| Crystal | Symmetry | System | Method | Remark | Result |
|---|---|---|---|---|---|
| rhombohedral Co3Ni | R-3m | - | r²SCAN+rVV10 | - | density of states within about 0.2 eV of the Fermi level 0.845 states/eV per atom; mean Fermi velocity 3.636 10⁵ m/s; spin polarisation near the Fermi level -69.53 %; largest spin moment on one atom 1.933 μB |
| Rb2As2SSe3 | P1 | Pb substituting for As (site 1 of 2), 1 in 8 | PBEsol | - | net spin moment of the cell 1 μB; largest spin moment on one atom 0.181 μB |
| orthorhombic ScAgHfS4 | Imma | - | MGGAC | - | electron effective mass 0.46 electron masses |
| tetragonal Ba4GeP | P4/mmm | carbon-for-phosphorus substitution (CP), substituted fraction x = 1/4 | LDA | doubtful: it includes the strain energy of another functional's geometry | substitution energy 3.97 eV |
| tetragonal SrAu2Ag2 | I4/mmm | - | BEEF-vdW | - | density of states within about 0.4 eV of the Fermi level 0.345 states/eV per atom |
| tetragonal MoNi2Si2 | P4/mbm | (100) surface, 16.8 Å thin film | r2SCAN | - | density of states within about 0.2 eV of the Fermi level 0.372 states/eV per atom |
| tetragonal Zr4IrPt | P4/mcc | (101) surface, 4.2 Å thin film | HSE06 | - | calculated band gap 0.00 eV |
| Y2Sb | - | (001) film, about 8 Å thick | HSE06 | - | work function 2.34 eV |
| orthorhombic SrPtIn | Pnma | (010) surface, 6.8 Å thin film | r2SCAN | - | mean distance to the nearest neighbour 2.850 Å; distance between the film's outermost nuclei 4.565 Å; shortest distance between two atoms 2.734 Å |
| cubic InCoSb | F-43m | neutral indium vacancy defect (VIn), simulation box of 24 atoms | LDA | - | density of states within about 0.4 eV of the Fermi level 0.918 states/eV per atom |
| tetragonal BaAg2BSe4 | I-42m | neutral boron vacancy defect (VB), simulation box of 32 atoms | r2SCAN | - | density of states within about 0.4 eV of the Fermi level 0.421 states/eV per atom |
| tetragonal Mg2VRh5B2 | P4/mbm | - | r2SCAN | - | density of states within about 0.4 eV of the Fermi level 0.333 states/eV per atom; spin polarisation near the Fermi level 31.24 %; largest spin moment on one atom 0.695 μB |
| monoclinic In5Ga3P4As4 | Cm | neutral gallium vacancy defect (VGa) (site 3 of 3), simulation box of 32 atoms | r2SCAN | - | mean outward shift of the defect site's first shell of neighbours -0.034 Å; largest shift of a host atom 0.329 Å |
| cubic Zn7Al | Fm-3m | mercury-for-aluminum substitution (HgAl), substituted fraction x = 1/4 | EV93 | - | density of states within about 0.4 eV of the Fermi level 0.312 states/eV per atom |
| α-K3NiO2 | - | neutral nickel vacancy defect (VNi), relative to the pure elements, supercell of 24 atoms | r²SCAN+rVV10 | doubtful: it includes the strain energy of another functional's geometry | formation energy 1.49 eV |
| orthorhombic ScPd2Cu | Fmmm | - | PBEsol | - | density of states within about 0.4 eV of the Fermi level 0.333 states/eV per atom |